Simulation summary

[Hg(H₂O)₆]²⁺ + CH₂N₅⁻ = [Hg(CH₃N₅)(OH)(H₂O)₂]⁺ + 3 H₂O (aqueous) (ligand, in any protonation state: 5-aminotetrazolate) was studied in LC-ωPBE-D3(BJ)/SMD//B3LYP-D4 with no outer waters (remark: the same calculation in ωB97M-V/SMD missed its lab check; the method's mean absolute error on like measurements is 8.8 log units), where its log10 of the complex formation constant at 25 °C equals 19.4. Random vacancies on the Mo sublattice of Mo₃Al in Pm3̄n, #223 (16% of Mo sites, equivalent to 12.0 per 100 total lattice sites) was studied in LDA on PBEsol geometries, where its DOS at E_F equals 0.68 states/(eV atom).